Computed values

Crystal; Case; Functional; Nearest-neighbour Pt–Se distance, charge state +1 [Å]; Nearest-neighbour Pt–In distance, charge state 0 [Å]
gamma-InSe; interstitial Pt; DD-RSH-CAM; 2.60; 2.63